Computed values

chalcopyrite-type zinc germanium phosphide (gap: HSE06, wavelength: 589, thickness: 500) was studied in r²SCAN with independent particles and HSE06's gap, where absorption reaches 1 per μm (remark: by direct transitions alone, 0.48 eV above the indirect gap), where its optical absorption edge taken at α = 1 μm⁻¹ equals 2.37 eV.